Simulation summary

* Ge5Si [P3m1], (11-20) surface, 6.1 Å film, hydrogen-capped: HSE06 calculated Eg 1.97 eV
* CaF₂, (010) surface slab, about 7 Å thick, with Br for the outermost F: PBE calculated Eg 4.81 eV
* scheelite ZrGeO₄(001), 8.0 Å film: PBE0@PBE calculated Eg 6.27 eV
* Y₂ScGaN₄(010) [Cm, monoclinic], 8.1 Å film: PBEsol calculated Eg 0.62 eV